Relaxed structures from a DFT study of the ligand transfer Cl* + Htfac → tfac* + HCl (tfac = trifluoroacetylacetonate), which hands tfac to a top Cu atom (originally bonded to 3 Cl) on CuCl(110)

They can include metastable forms and reference structures, such as a clean host or a free molecule. Learned potentials proposed many of the starting structures, and made any amorphous part.

A slab (C5Cl40Cu40F3H5O2), relaxed in r2SCAN+rVV10 with the first 32 atoms held:
95
Lattice="13.0353 0 0 -4.3451 12.2898 0 0 0 25" pbc="T T F"
Cl 12.092 0.632 6
Cl 7.573 3.756 6.148
Cl -0.889 9.803 6.06
Cl 0.627 3.82 6.333
Cl 3.107 6.953 6.313
Cl 5.099 0.715 6.448
Cl 9.608 7.147 6.45
Cl 5.309 10.296 6.463
Cu 8.016 5.711 7.099
Cu 1.366 5.764 7.077
Cu 10.294 0.225 7.223
Cu 11.758 2.483 7.181
Cu 5.871 2.699 7.224
Cu 3.611 8.974 7.188
Cu -2.691 9.455 7.329
Cu -1.094 11.67 7.266
Cu 2.145 3.43 7.918
Cu 6.045 8.844 7.964
Cu 6.531 0.424 8.143
Cu -1.965 7.074 8.071
Cl 1.945 0.923 8.221
Cl 4.275 4.064 8.2
Cu 4.342 6.754 8.201
Cu 12.612 0.35 8.257
Cu 8.169 3.28 8.26
Cl 10.572 4.003 8.264
Cu -0.366 9.421 8.283
Cl 8.449 10.142 8.255
Cl 1.986 10.181 8.281
Cl 8.697 0.835 8.622
Cl 6.624 6.789 8.587
Cl 0.17 7.002 8.607
Cu 11.806 2.798 9.707
Cu 5.569 2.969 9.722
Cu 3.26 9.058 9.782
Cu -3.227 9.277 9.863
Cu -1.264 12.159 9.851
Cl 0.995 3.743 10.046
Cl 5.441 9.874 10.147
Cl 5.329 0.726 10.189
Cl 9.829 6.952 10.204
Cl 3.244 6.829 10.27
Cl 11.911 0.648 10.387
Cl 7.613 3.812 10.373
Cl -1.063 9.956 10.394
Cu 1.082 5.958 10.679
Cu 5.359 12.066 10.68
Cu 7.826 6.085 10.837
Cl 4.431 3.689 11.917
Cl 11.053 3.786 11.916
Cl 2.214 10.038 11.876
Cl 8.62 9.995 11.925
Cl 2.264 0.768 11.966
Cu 2.144 3.786 12.023
Cu 6.17 0.31 12.233
Cl 8.538 0.917 12.235
Cl -0.233 7.027 12.219
Cu 6.285 9.425 12.224
Cu 10.284 5.956 12.277
Cl 6.287 6.952 12.259
Cu 3.962 5.857 12.388
Cu 0.078 9.386 12.448
Cu 0.184 0.126 12.451
Cu 8.927 3.625 12.5
Cu 1.507 5.932 13.21
Cu 3.89 9.491 13.194
Cu 5.414 11.622 13.218
Cu -0.595 2.5 13.326
Cu -2.923 9.108 13.328
Cu -0.453 12.267 13.278
Cu 7.977 5.815 13.396
Cu 5.149 2.243 13.544
Cl 11.72 0.555 14.046
Cl 7.361 3.748 14.044
Cl 1.033 3.854 14.012
Cl 3.151 7.252 13.961
Cl 9.693 7.055 14.169
Cl -1.154 10.163 14.151
Cl 5.687 9.768 14.445
Cl 5.787 0.288 14.47
O 4.459 3.361 15.155
F 2.546 1.442 15.313
H 5.275 4.815 15.392
O 5.293 5.673 15.894
C 3.587 3.463 16.05
C 2.775 2.202 16.391
C 4.267 5.689 16.709
C 3.399 4.616 16.827
H 4.017 7.772 16.805
F 1.6 2.487 16.961
F 3.486 1.463 17.262
H 2.592 4.662 17.541
C 4.142 6.935 17.496
H 5.067 7.113 18.048
H 3.301 6.897 18.182

A slab (C5Cl40Cu40F3H5O2), relaxed in r2SCAN+rVV10 with the first 32 atoms held:
95
Lattice="13.0353 0 0 -4.3451 12.2898 0 0 0 25" pbc="T T F"
Cl 12.092 0.632 6
Cl 7.573 3.756 6.148
Cl -0.889 9.803 6.06
Cl 0.627 3.82 6.333
Cl 3.107 6.953 6.313
Cl 5.099 0.715 6.448
Cl 9.608 7.147 6.45
Cl 5.309 10.296 6.463
Cu 8.016 5.711 7.099
Cu 1.366 5.764 7.077
Cu 10.294 0.225 7.223
Cu 11.758 2.483 7.181
Cu 5.871 2.699 7.224
Cu 3.611 8.974 7.188
Cu -2.691 9.455 7.329
Cu -1.094 11.67 7.266
Cu 2.145 3.43 7.918
Cu 6.045 8.844 7.964
Cu 6.531 0.424 8.143
Cu -1.965 7.074 8.071
Cl 1.945 0.923 8.221
Cl 4.275 4.064 8.2
Cu 4.342 6.754 8.201
Cu 12.612 0.35 8.257
Cu 8.169 3.28 8.26
Cl 10.572 4.003 8.264
Cu -0.366 9.421 8.283
Cl 8.449 10.142 8.255
Cl 1.986 10.181 8.281
Cl 8.697 0.835 8.622
Cl 6.624 6.789 8.587
Cl 0.17 7.002 8.607
Cu 11.812 2.798 9.718
Cu 5.493 2.888 9.728
Cu 3.31 9.014 9.71
Cu -1.242 12.164 9.842
Cu -3.208 9.345 9.867
Cl 0.975 3.754 10.052
Cl 5.442 9.903 10.136
Cl 5.335 0.671 10.227
Cl 9.839 6.974 10.17
Cl 3.261 6.818 10.282
Cl 11.886 0.637 10.389
Cl 7.559 3.804 10.372
Cl -1.046 9.953 10.396
Cu 1.088 5.962 10.692
Cu 5.331 12.104 10.722
Cu 7.856 6.07 10.812
Cl 4.35 3.714 11.835
Cl 2.255 0.803 11.912
Cl 10.978 3.878 11.868
Cl 2.301 9.878 11.908
Cl 8.653 9.957 11.963
Cu 2.065 3.828 12.094
Cl 6.322 6.982 12.241
Cl -0.21 7.099 12.197
Cu 6.299 9.468 12.194
Cl 8.433 0.815 12.292
Cu 10.474 6.24 12.259
Cu 1.739 12.093 12.265
Cu 8.834 3.994 12.41
Cu 0.192 0.307 12.482
Cu 3.921 5.816 12.451
Cu 0.157 9.667 12.535
Cu 1.496 6.022 13.247
Cu -0.753 2.601 13.288
Cu 8.167 6.324 13.332
Cu 9.713 8.532 13.257
Cu 3.972 9.335 13.281
Cu 5.357 11.585 13.255
Cu -0.653 11.957 13.339
Cu 5.526 3.102 13.774
Cl 11.694 0.612 14.038
Cl 0.87 3.955 14.02
Cl 3.238 7.171 14.08
Cl -1.424 9.961 14.066
Cl 5.455 0.803 14.171
Cl 7.495 4.077 14.153
Cl 10.028 6.746 14.503
Cl 5.804 9.768 14.454
H 2.865 2.057 14.666
O 2.341 1.298 15.045
O 3.851 3.396 14.959
C 3.724 3.428 16.21
F 5.271 5.227 16.206
C 2.328 1.448 16.352
H 0.533 0.396 16.678
H -2.359 11.717 16.837
C 2.989 2.495 16.964
C 4.369 4.602 16.959
C 1.556 0.407 17.063
F 3.423 5.492 17.309
H 2.942 2.596 18.038
H 1.551 0.569 18.137
F 4.973 4.192 18.088

A slab (C5Cl40Cu40F3H5O2), relaxed in r2SCAN+rVV10 with the first 32 atoms held:
95
Lattice="13.0353 0 0 -4.3451 12.2898 0 0 0 25" pbc="T T F"
Cl 12.092 0.632 6
Cl 7.573 3.756 6.148
Cl -0.889 9.803 6.06
Cl 0.627 3.82 6.333
Cl 3.107 6.953 6.313
Cl 5.099 0.715 6.448
Cl 9.608 7.147 6.45
Cl 5.309 10.296 6.463
Cu 8.016 5.711 7.099
Cu 1.366 5.764 7.077
Cu 10.294 0.225 7.223
Cu 11.758 2.483 7.181
Cu 5.871 2.699 7.224
Cu 3.611 8.974 7.188
Cu -2.691 9.455 7.329
Cu -1.094 11.67 7.266
Cu 2.145 3.43 7.918
Cu 6.045 8.844 7.964
Cu 6.531 0.424 8.143
Cu -1.965 7.074 8.071
Cl 1.945 0.923 8.221
Cl 4.275 4.064 8.2
Cu 4.342 6.754 8.201
Cu 12.612 0.35 8.257
Cu 8.169 3.28 8.26
Cl 10.572 4.003 8.264
Cu -0.366 9.421 8.283
Cl 8.449 10.142 8.255
Cl 1.986 10.181 8.281
Cl 8.697 0.835 8.622
Cl 6.624 6.789 8.587
Cl 0.17 7.002 8.607
Cu 11.79 2.788 9.721
Cu 5.517 2.909 9.729
Cu 3.285 9.037 9.747
Cu -1.359 12.035 9.819
Cu -3.186 9.41 9.877
Cl 0.98 3.746 10.049
Cl 5.436 9.908 10.132
Cl 5.289 0.678 10.188
Cl 9.847 7 10.169
Cl 3.252 6.826 10.281
Cl 11.894 0.637 10.391
Cl 7.575 3.806 10.369
Cl -1.003 9.897 10.429
Cu 1.079 5.949 10.699
Cu 5.334 12.109 10.72
Cu 7.868 6.071 10.777
Cl 2.258 0.763 11.882
Cl 4.382 3.667 11.873
Cl 10.99 3.881 11.885
Cl 2.291 10.005 11.916
Cl 8.661 9.964 11.974
Cu 2.066 3.781 12.074
Cl 6.327 6.989 12.21
Cl -0.204 7.07 12.214
Cu 6.296 9.485 12.19
Cu 6.001 0.205 12.253
Cl 8.447 0.862 12.277
Cu 10.51 6.264 12.253
Cu 3.903 5.792 12.392
Cu 0.22 0.287 12.541
Cu 8.866 4.04 12.455
Cu 0.202 9.818 12.599
Cu 1.493 5.974 13.247
Cu 5.36 11.61 13.246
Cu -0.733 2.588 13.296
Cu 8.19 6.4 13.273
Cu 9.78 8.578 13.28
Cu 3.94 9.385 13.256
Cu 5.738 2.598 13.441
Cu -0.73 12.104 13.485
Cl 11.678 0.605 14.036
Cl 0.921 3.902 14.034
Cl 3.243 7.16 14.031
Cl 7.384 4.032 14.071
Cl -1.397 9.961 14.081
Cl 5.579 0.559 14.407
Cl 5.771 9.766 14.437
Cl 9.997 6.743 14.504
H 3.294 2.479 14.647
O 2.424 1.167 14.963
O 3.879 3.242 14.956
C 2.396 1.287 16.208
C 3.829 3.231 16.274
F -3.199 11.558 16.258
H 4.304 5.271 16.517
H 5.671 4.181 16.649
C 3.089 2.276 16.939
C 4.617 4.303 16.916
C 1.491 0.321 16.989
F 0.368 0.963 17.361
H 3.034 2.293 18.017
H 4.511 4.293 17.998
F -2.25 12.173 18.108

A slab (C5Cl39Cu40F3H4O2), relaxed in r2SCAN+rVV10 with the first 32 atoms held:
93
Lattice="13.0353 0 0 -4.3451 12.2898 0 0 0 25" pbc="T T F"
Cl 12.092 0.632 6
Cl 7.573 3.756 6.148
Cl -0.889 9.803 6.06
Cl 0.627 3.82 6.333
Cl 3.107 6.953 6.313
Cl 5.099 0.715 6.448
Cl 9.608 7.147 6.45
Cl 5.309 10.296 6.463
Cu 8.016 5.711 7.099
Cu 1.366 5.764 7.077
Cu 10.294 0.225 7.223
Cu 11.758 2.483 7.181
Cu 5.871 2.699 7.224
Cu 3.611 8.974 7.188
Cu -2.691 9.455 7.329
Cu -1.094 11.67 7.266
Cu 2.145 3.43 7.918
Cu 6.045 8.844 7.964
Cu 6.531 0.424 8.143
Cu -1.965 7.074 8.071
Cl 1.945 0.923 8.221
Cl 4.275 4.064 8.2
Cu 4.342 6.754 8.201
Cu 12.612 0.35 8.257
Cu 8.169 3.28 8.26
Cl 10.572 4.003 8.264
Cu -0.366 9.421 8.283
Cl 8.449 10.142 8.255
Cl 1.986 10.181 8.281
Cl 8.697 0.835 8.622
Cl 6.624 6.789 8.587
Cl 0.17 7.002 8.607
Cu 11.838 2.827 9.721
Cu 5.538 2.907 9.7
Cu 3.221 8.982 9.74
Cu -3.19 9.368 9.859
Cu -1.305 12.13 9.86
Cl 0.992 3.751 10.064
Cl 5.436 9.876 10.138
Cl 5.31 0.687 10.191
Cl 9.836 6.984 10.159
Cl 3.326 6.826 10.318
Cl 11.87 0.654 10.379
Cl 7.592 3.79 10.381
Cl -1.032 9.938 10.407
Cu 1.218 5.967 10.687
Cu 5.303 12.064 10.705
Cu 7.841 6.059 10.769
Cl 4.378 3.73 11.752
Cl 11.028 3.904 11.912
Cl 2.278 10.07 11.89
Cl 2.253 0.777 11.957
Cl 8.659 9.953 11.961
Cu 2.116 3.737 12.099
Cu 10.585 6.265 12.215
Cl -0.159 7.074 12.187
Cu 6.274 9.424 12.187
Cu 6.11 0.345 12.269
Cl 8.479 0.863 12.289
Cl 6.359 6.909 12.299
Cu 0.162 0.205 12.42
Cu 8.883 4.085 12.407
Cu 0.212 9.605 12.545
Cu 3.927 5.472 13.134
Cu 8.304 6.594 13.195
Cu 3.913 9.381 13.22
Cu 5.361 11.562 13.228
Cu -0.686 2.545 13.274
Cu 1.464 5.875 13.265
Cu 9.904 8.658 13.26
Cu -0.574 11.982 13.271
Cu 5.675 2.723 13.364
O 7.548 3.724 13.755
Cl 11.676 0.572 13.998
Cl 0.993 3.79 14.062
Cl 3.066 7.285 14.053
Cl -1.338 9.974 14.078
Cl 5.441 0.741 14.371
Cl 5.753 9.718 14.421
Cl 10.045 6.772 14.477
O 5.055 4.424 14.564
H 9.372 2.304 15.045
C 7.853 3.778 15.015
H 9.98 3.95 14.952
C 9.216 3.321 15.419
C 5.637 4.612 15.666
C 6.949 4.242 15.972
H 9.357 3.34 16.497
F 3.512 5.108 16.6
F 5.032 6.654 16.678
C 4.819 5.326 16.752
H 7.28 4.323 16.996
F 5.165 4.933 17.989
